Computed values

revPBE run on ZnTe (P6₄22) finished: bulk modulus B = 45 GPa; vs measured: ZnTe (F-43m): bulk modulus = 50 GPa
DFT (PBEsol) run on PtCu2 (P-3m1) finished: DOS near EF (about ±0.2 eV) = 0.347 states/eV per atom
PET-OMAD-S+D3(BJ) (machine-learned potential) run on chalcopyrite CuGaSe₂, +1% axial strain in the [001] direction finished: frequency of the lowest Γ-point optical mode (negative values denote imaginary frequencies) = 54.51 1/cm
r2SCAN meta-GGA run on MgO (Fm-3m), -1.6% biaxial strain in the (001) plane finished: computed minimum direct band gap = 5.458 eV; vs measured: unstrained MgO (rock-salt, Fm-3m): band gap = 7.8 eV (approximate)
DFT (PBEsol) run on ordered Mg₀.₆₂₅Cd₀.₃₇₅S (Cmm2) finished: atomic volume = 23 A^3/atom
DFT (PBEsol) run on Na₂NCl (P6̄m2) finished: DOS near EF (about ±0.2 eV) = 0.274 states/eV per atom
DFT-LDA run on ordered Hf₀.₂₅Ti₀.₇₅Si (Pmn2₁) finished: atomic volume = 15 A^3/atom
r2SCAN meta-GGA run on Rb₂PbSeSO₆ (R3̄m), in the Rb₂CdSeSO₆ lattice (remark: doubtful) finished: me* = 4.85 m_e